Computed values

crystal  case  method  remark  quadrupole coupling C_Q of ²H [MHz]  field-gradient asymmetry η
amorphous indium gallium zinc oxide with an atomic ratio of In:Ga:Zn = 2:1:1  H atom (neighbours In at 1.86 Å (which has 4 O), Zn at 1.94 Å (3 O), In at 2.28 Å (5 O); nearest O at 2.55 and 2.58 Å) at an O vacancy holding two H (charge 0; as two H on metals; the missing O was bonded to 3 In and 1 Zn; nearest metals In at 2.0 Å, In at 2.2 Å, In at 2.3 Å, Zn at 3.1 Å and Ga at 3.6 Å)  DFT (r2SCAN)  such values missed their lab check, which had only other elements; a learned potential made the glass  0.051  0.29
amorphous In-Ga-Zn oxide (In:Ga:Zn = 5:1:3)  H atom (of a hydroxyl; nearest O at 1.002 and 1.57 Å; its O has Zn at 2.01 Å (which has 4 O), In at 2.17 Å (5 O), In at 2.30 Å (6 O)) at interstitial H (charge +1; as a hydroxyl; nearest metals Zn at 2.2 Å, Ga at 2.5 Å, In at 2.7 Å, In at 2.7 Å and In at 2.7 Å)  DFT (r2SCAN)  such values missed their lab check, which had only other elements; a learned potential made the glass; the structure isn't a minimum in HSE06  0.189  0.03
amorphous In-Ga-Zn oxide (In:Ga:Zn = 2:2:1)  H atom (of a hydroxyl; nearest O at 0.988 and 1.82 Å; its O has In at 2.17 Å (which has 6 O), In at 2.26 Å (5 O), In at 2.46 Å (6 O)) at interstitial H (charge -1; as a hydroxyl; nearest metals Zn at 2.5 Å, In at 2.6 Å, In at 2.6 Å, Zn at 2.9 Å and Ga at 3.0 Å)  HSE06 on r2SCAN geometries  such values missed their lab check, which had only other elements; a learned potential made the glass; metals trap two of the electrons, and in HSE06 such forms are almost never as stable as charge +1; includes a lasting rearrangement of the glass  0.229  0.05
InGaZnO$_{4}$ in a low-density amorphous state at 5.53 g/cm³  H atom (neighbours In at 1.73 Å (which has 4 O); nearest O at 2.27 and 2.79 Å) at an O vacancy holding one H (charge +1; as H on metal; the missing O was bonded to 3 Ga and 1 Zn; nearest metals Ga at 2.1 Å, Zn at 2.2 Å, Ga at 2.4 Å, Ga at 2.5 Å and Ga at 3.1 Å)  LAK on r2SCAN geometries  such values missed their lab check, which had only other elements; a learned potential made the glass; the structure isn't a minimum in HSE06  0.056  0.05
amorphous In-Ga-Zn oxide (In:Ga:Zn = 2:3:1)  H atom (of a hydroxyl; nearest O at 0.985 and 1.95 Å; its O has Ga at 2.02 Å (which has 5 O), Ga at 2.06 Å (5 O), Zn at 2.06 Å (5 O)) at interstitial H (charge +1; as a hydroxyl; nearest metals Ga at 2.6 Å, Zn at 2.6 Å, Ga at 2.6 Å, Ga at 2.9 Å and Ga at 3.3 Å)  DFT (r2SCAN)  such values missed their lab check, which had only other elements; a learned potential made the glass  0.237  0.02
indium zinc oxide (amorphous, 1 In per 2 Zn)  H atom (neighbours Zn at 1.60 Å (which has 3 O), In at 2.25 Å (4 O); nearest O at 2.44 and 2.56 Å) at interstitial H (charge -1; as H on metal; nearest metals Zn at 1.6 Å, In at 2.3 Å, In at 2.5 Å, Zn at 2.8 Å and In at 3.1 Å)  LAK on r2SCAN geometries  such values missed their lab check, which had only other elements; a learned potential made the glass; the structure isn't a minimum in HSE06; usually not the lowest form at this charge; includes a lasting rearrangement of the glass  0.049  0.39
indium zinc oxide (amorphous, 2 In per 1 Zn)  H atom (neighbours Zn at 1.72 Å (which has 3 O), In at 1.82 Å (4 O); nearest O at 2.47 and 2.65 Å) at interstitial H (charge -1; as H on metal; nearest metals Zn at 1.7 Å, In at 1.8 Å, Zn at 3.0 Å, In at 3.2 Å and In at 3.3 Å)  DFT (r2SCAN)  such values missed their lab check, which had only other elements; a learned potential made the glass; usually not the lowest form at this charge  0.075  0.19
amorphous indium gallium zinc oxide with an atomic ratio of In:Ga:Zn = 1:1:2  H atom (neighbours Ga at 1.60 Å (which has 3 O), In at 2.10 Å (4 O); nearest O at 2.83 and 2.84 Å) at an O vacancy holding one H (charge +1; as H on metal; the missing O was bonded to 1 In, 1 Ga and 1 Zn; nearest metals Ga at 1.6 Å, In at 2.1 Å, Zn at 2.4 Å, Zn at 3.2 Å and Zn at 3.3 Å)  DFT (r2SCAN)  such values missed their lab check, which had only other elements; a learned potential made the glass  0.078  0.16
amorphous indium gallium zinc oxide with an atomic ratio of In:Ga:Zn = 3:1:1  H atom (of a hydroxyl; nearest O at 1.005 and 1.50 Å; its O has Zn at 2.14 Å (which has 4 O), In at 2.16 Å (6 O), In at 2.22 Å (6 O)) at interstitial H (charge -1; as a hydroxyl; nearest metals Zn at 2.5 Å, Ga at 2.5 Å, Zn at 2.5 Å, In at 2.6 Å and In at 2.8 Å)  HSE06 on r2SCAN geometries  such values missed their lab check, which had only other elements; a learned potential made the glass; it may ionize in a larger cell; metals trap two of the electrons, and in HSE06 such forms are almost never as stable as charge +1; includes a lasting rearrangement of the glass  0.178  0.06
indium zinc oxide (amorphous, 1 In per 5 Zn)  H atom (of a hydroxyl; nearest O at 0.972 and 2.23 Å; its O has Zn at 1.98 Å (which has 3 O), Zn at 2.06 Å (5 O), In at 2.27 Å (7 O)) at interstitial H (charge -1; as a hydroxyl; nearest metals Zn at 2.4 Å, Zn at 2.5 Å, Zn at 2.5 Å, Zn at 2.5 Å and Zn at 2.6 Å)  DFT (r2SCAN)  such values missed their lab check, which had only other elements; a learned potential made the glass; it may ionize in a larger cell; metals trap two of the electrons, and in HSE06 such forms are almost never as stable as charge +1  0.279  0.02
amorphous indium gallium zinc oxide with an atomic ratio of In:Ga:Zn = 4:1:1  H atom (neighbours In at 1.80 Å (which has 4 O), In at 2.03 Å (4 O); nearest O at 2.66 and 2.68 Å) at an O vacancy holding one H (charge +1; as H on metal; the missing O was bonded to 4 In; nearest metals In at 2.0 Å, In at 2.1 Å, In at 2.2 Å, In at 2.8 Å and In at 3.7 Å)  LAK on r2SCAN geometries  such values missed their lab check, which had only other elements; a learned potential made the glass  0.053  0.38
amorphous indium gallium zinc oxide with an atomic ratio of In:Ga:Zn = 3:1:2  H atom (of a hydroxyl; nearest O at 0.995 and 1.72 Å; its O has Zn at 1.99 Å (which has 4 O), Zn at 2.04 Å (3 O), In at 2.40 Å (6 O)) at interstitial H (charge -1; as a hydroxyl; nearest metals Zn at 2.4 Å, Zn at 2.4 Å, Zn at 2.5 Å, In at 2.8 Å and In at 2.9 Å)  LAK on r2SCAN geometries  such values missed their lab check, which had only other elements; a learned potential made the glass; metals trap two of the electrons, and in HSE06 such forms are almost never as stable as charge +1  0.204  0.00
Ga$_{2}$O$_{3}$ (amorphous)  H atom (of a hydroxyl; nearest O at 0.970 and 2.25 Å; its O has Ga at 1.86 Å (which has 5 O), Ga at 1.95 Å (5 O)) at interstitial H (charge +1; as a hydroxyl; nearest metals Ga at 2.3 Å, Ga at 2.3 Å, Ga at 2.8 Å, Ga at 2.8 Å and Ga at 3.2 Å)  DFT (r2SCAN)  such values missed their lab check, which had only other elements; a learned potential made the glass  0.284  0.08
amorphous In-Ga-Zn oxide (In:Ga:Zn = 4:2:3)  H atom (neighbours In at 1.75 Å (which has 4 O), In at 2.09 Å (5 O); nearest O at 2.41 and 2.52 Å) at interstitial H (charge -1; as H on metal; nearest metals In at 1.7 Å, In at 2.1 Å, Zn at 2.9 Å, Ga at 3.0 Å and In at 3.1 Å)  LAK on r2SCAN geometries  such values missed their lab check, which had only other elements; a learned potential made the glass; usually not the lowest form at this charge  0.070  0.14
amorphous indium gallium zinc oxide with an atomic ratio of In:Ga:Zn = 2:1:2  H atom (neighbours Zn at 1.57 Å (which has 3 O), Zn at 1.74 Å (3 O); nearest O at 2.23 and 2.72 Å) at an O vacancy holding one H (charge -1; as H on metal; the missing O was bonded to 1 In, 1 Ga and 2 Zn; nearest metals Ga at 1.5 Å, In at 1.9 Å, Zn at 2.2 Å, In at 3.0 Å and In at 3.6 Å)  LAK on r2SCAN geometries  such values missed their lab check, which had only other elements; a learned potential made the glass; metals trap two of the electrons, and in HSE06 such forms are almost never as stable as charge +1  0.068  0.58
amorphous indium gallium zinc oxide with an atomic ratio of In:Ga:Zn = 10:1:1  H atom (neighbours In at 1.73 Å (which has 4 O), In at 2.20 Å (5 O); nearest O at 2.26 and 2.60 Å) at interstitial H (charge -1; as H on metal; nearest metals In at 1.7 Å, In at 2.2 Å, Zn at 2.3 Å, Zn at 3.4 Å and In at 3.5 Å)  LAK on r2SCAN geometries  such values missed their lab check, which had only other elements; a learned potential made the glass; usually not the lowest form at this charge; includes a lasting rearrangement of the glass  0.066  0.17
amorphous indium gallium zinc oxide with an atomic ratio of In:Ga:Zn = 3:2:1  H atom (neighbours In at 1.77 Å (which has 4 O), Zn at 1.93 Å (4 O); nearest O at 2.43 and 2.78 Å) at an O vacancy holding one H (charge +1; as H on metal; the missing O was bonded to 2 In and 1 Zn; nearest metals In at 1.9 Å, Zn at 2.3 Å, In at 2.6 Å, Ga at 2.9 Å and Ga at 3.3 Å)  HSE06 on r2SCAN geometries  such values missed their lab check, which had only other elements; a learned potential made the glass; includes a lasting rearrangement of the glass  0.071  0.12
indium gallium oxide (amorphous, 3 In per 1 Ga)  H atom (of a hydroxyl; nearest O at 0.987 and 1.84 Å; its O has In at 2.12 Å (which has 5 O), In at 2.28 Å (6 O), In at 2.30 Å (6 O)) at interstitial H (charge +1; as a hydroxyl; nearest metals In at 2.4 Å, Ga at 2.7 Å, In at 2.7 Å, In at 2.8 Å and In at 2.9 Å)  HSE06 on r2SCAN geometries  such values missed their lab check, which had only other elements; a learned potential made the glass  0.232  0.04
amorphous indium gallium zinc oxide with an atomic ratio of In:Ga:Zn = 1:4:1  H atom (neighbours Ga at 1.53 Å (which has 4 O); nearest O at 2.50 and 2.63 Å) at an O vacancy holding one H (charge -1; as H on metal; the missing O was bonded to 1 In and 2 Ga; nearest metals Ga at 1.7 Å, In at 1.8 Å, Ga at 2.3 Å, Ga at 3.2 Å and Ga at 3.3 Å)  HSE06 on r2SCAN geometries  such values missed their lab check, which had only other elements; a learned potential made the glass; metals trap two of the electrons, and in HSE06 such forms are almost never as stable as charge +1  0.087  0.02
indium zinc oxide (amorphous, 1 In per 1 Zn)  H atom (of a hydroxyl; nearest O at 0.970 and 2.49 Å; its O has Zn at 2.04 Å (which has 4 O), Zn at 2.05 Å (4 O), In at 2.24 Å (6 O)) at interstitial H (charge +1; as a hydroxyl; nearest metals Zn at 2.5 Å, Zn at 2.5 Å, In at 2.8 Å, In at 2.9 Å and In at 3.1 Å)  DFT (r2SCAN)  such values missed their lab check, which had only other elements; a learned potential made the glass  0.285  0.03
gallium zinc oxide (amorphous, 1 Ga per 5 Zn)  H atom (neighbours Zn at 1.62 Å (which has 3 O), Zn at 1.75 Å (3 O), Zn at 2.23 Å (4 O); nearest O at 2.64 and 2.73 Å) at interstitial H (charge -1; as H on metal; nearest metals Zn at 1.6 Å, Zn at 1.7 Å, Zn at 2.2 Å, Zn at 2.8 Å and Zn at 3.2 Å)  DFT (r2SCAN)  such values missed their lab check, which had only other elements; a learned potential made the glass; usually not the lowest form at this charge; includes a lasting rearrangement of the glass  0.072  0.32
amorphous indium gallium zinc oxide with an atomic ratio of In:Ga:Zn = 5:1:6  H atom (of a hydroxyl; nearest O at 0.988 and 1.82 Å; its O has Zn at 2.03 Å (which has 4 O), In at 2.29 Å (5 O)) at interstitial H (charge -1; as a hydroxyl; nearest metals In at 2.6 Å, Zn at 2.6 Å, In at 2.7 Å, Zn at 2.7 Å and In at 2.8 Å)  HSE06 on r2SCAN geometries  such values missed their lab check, which had only other elements; a learned potential made the glass; the structure isn't a minimum in HSE06; it may ionize in a larger cell; metals trap two of the electrons, and in HSE06 such forms are almost never as stable as charge +1  0.226  0.01
amorphous indium gallium zinc oxide with an atomic ratio of In:Ga:Zn = 1:3:6  H atom (neighbours Ga at 1.66 Å (which has 3 O), Zn at 1.82 Å (3 O); nearest O at 2.69 and 2.87 Å) at an O vacancy holding one H (charge +1; as H on metal; the missing O was bonded to 1 In, 2 Ga and 1 Zn; nearest metals Ga at 1.8 Å, Zn at 1.9 Å, In at 2.6 Å, Ga at 2.9 Å and Ga at 3.3 Å)  LAK on r2SCAN geometries  such values missed their lab check, which had only other elements; a learned potential made the glass; includes a lasting rearrangement of the glass  0.061  0.45
indium gallium oxide (amorphous, 1 In per 1 Ga)  H atom (neighbours Ga at 1.58 Å (which has 3 O), In at 2.01 Å (5 O); nearest O at 2.49 and 2.53 Å) at an O vacancy holding two H (charge +2; as one H on metal and a hydroxyl; the missing O was bonded to 1 In and 2 Ga; nearest metals Ga at 1.6 Å, In at 2.1 Å, Ga at 2.7 Å, Ga at 3.0 Å and In at 3.2 Å)  LAK on r2SCAN geometries  such values missed their lab check, which had only other elements; a learned potential made the glass  0.085  0.24